First-principles data

short-circuited capacitor of tetragonal P4mm PbZr₀.₅Ti₀.₅O₃(001) with VN(001) electrodes, 17 cation planes thick, ending in PbO, ordered alloy, rock-salt VN strained to fit the film, abrupt single-domain model, at the interface that the polarization points toward by r2SCAN+rVV10 (remark: not checked against measurements) → areal density of Pb(film)–V(electrode) contacts 6.3 per nm², minimum Pb(film)–V(electrode) interatomic distance d_min 2.80 Å, average length of interfacial contacts between Pb atoms of the film and V atoms of the electrode 2.80 Å